When O interstitial near the o-Hf<sub>0.5</sub>Zr<sub>0.5</sub>O<sub>2</sub>(100)/a-SiO<sub>2</sub> interface (on the amorphous SiO<sub>2</sub> side of interface 2 at 0.5 Å, 1 O + 1 Zr neighbours in the 0 state and 1 Hf + 1 Si + 1 Zr in the -2 state) is calculated with HSE (remark: one site in one model; this method missed its lab check), the trap energy above the o-Hf<sub>0.5</sub>Zr<sub>0.5</sub>O<sub>2</sub> valence band maximum, 0/-2 transition is 1.67 eV, the trap depth ε(0/-2) below the o-Hf<sub>0.5</sub>Zr<sub>0.5</sub>O<sub>2</sub> CBM is 3.90 eV, the 0/-2 CTL referenced to the VBM of amorphous SiO<sub>2</sub> is 2.13 eV and the CTL (0/-2) depth below the a-SiO<sub>2</sub> CBM is 5.34 eV.